{"formula": "Sc3Si5/ZnS (001) metal-semiconductor junction", "xc": "r2SCAN meta-GGA", "interfacial energy γ [J m-2]": -0.810}
{"formula": "cubic CdTe (110) deposited on rhombohedral CaPtF6 (01-12)", "xc": "r2SCAN+rVV10 with HSE06 band edges", "ΔE_v (film relative to the substrate) [eV]": 3.73, "ΔE_c (film relative to the substrate) [eV]": 0.372}
{"formula": "hexagonal Ti (0001)/M-LiTa3O8 (110) interface", "xc": "r2SCAN+rVV10", "minimum atom–atom distance between film and substrate [Å]": 1.97, "potential step due to the interface dipole [eV]": -0.679}
{"formula": "cubic Nb3Pt (100)/cubic CdF2 (110) interface, coincidence cell 3", "xc": "r2SCAN+rVV10", "remark": "this method failed a lab check: work of separation", "separation work [J m-2]": 2.29}
{"formula": "AlCo4Fe5", "sg": "P4/mmm", "xc": "r2SCAN meta-GGA", "crystal density [g/cm^3]": 7.74, "energy above the convex hull of competing phases [meV per atom]": 47, "energy of cohesion [eV per atom]": 4.79, "density of states at the Fermi energy [per eV per atom]": 0.39}
{"formula": "Zn0.9375Cd0.0625S0.25Se0.75/Ge on Ge(110)", "xc": "HSE06 with spin–orbit coupling", "remark": "this method failed a lab check: barrier for electrons", "ΔE_c (second layer relative to the first layer) [eV]": 0.0158}
{"formula": "hexagonal C (0001)/fcc Ni (111) interface", "xc": "r2SCAN+rVV10", "separation work [J m-2]": 0.591, "minimum atom–atom distance between film and substrate [Å]": 2.21, "contact potential difference Φ(film) − Φ(substrate) [eV]": -0.700}
{"formula": "In0.25Ga0.75As0.1875Sb0.8125/In0.8125Al0.1875As0.5Sb0.5 on GaSb(001)", "xc": "HSE06 with spin–orbit coupling", "ΔE_c (second layer relative to the first layer) [eV]": -0.0839, "ΔE_v (first layer relative to the second layer) [eV]": 0.182, "calculated band gap E_g of the first layer [eV]": 0.335, "calculated band gap E_g of the second layer [eV]": 0.433}
{"formula": "tetragonal MoO2 (101)/orthorhombic Si2N2O (100) interface", "xc": "r2SCAN+rVV10", "minimum atom–atom distance between film and substrate [Å]": 1.67}
{"formula": "tetragonal SnO2 (100)/cubic RuSi (110) interface", "xc": "r2SCAN+rVV10", "separation work [J m-2]": 2.55, "minimum atom–atom distance between film and substrate [Å]": 1.64, "potential step due to the interface dipole [eV]": 0.790}
{"formula": "CsCl-type PrCd (100)/cubic SrO (100) interface", "xc": "r2SCAN+rVV10", "minimum atom–atom distance between film and substrate [Å]": 2.20, "potential step due to the interface dipole [eV]": 2.10}
{"formula": "orthorhombic BaCO3 (001) deposited on rhombohedral AgScO2 (0001)", "xc": "r2SCAN+rVV10 with HSE06 band edges", "ΔE_v (film relative to the substrate) [eV]": -1.46, "ΔE_c (film relative to the substrate) [eV]": 1.29}
{"formula": "cubic NaCl (110)/tetragonal CuBSe2 (101) interface", "xc": "r2SCAN+rVV10", "separation work [J m-2]": 0.467, "minimum atom–atom distance between film and substrate [Å]": 2.28, "potential step due to the interface dipole [eV]": -1.20}
{"formula": "YSi on Si(001)", "xc": "r2SCAN meta-GGA", "interfacial energy γ [J m-2]": 0.922}
{"formula": "Fm-3m KCl(100) on I4/mmm Ba2ZrS4(001)", "xc": "r2SCAN+rVV10 with HSE06 band edges", "ΔE_v (film relative to the substrate) [eV]": -2.64, "ΔE_c (film relative to the substrate) [eV]": 2.59}
{"formula": "F-43m ZnS(110) on Fd-3m La2Hf2O7(110)", "xc": "r2SCAN+rVV10 with HSE06 band edges", "ΔE_v (film relative to the substrate) [eV]": 1.39, "ΔE_c (film relative to the substrate) [eV]": -1.11}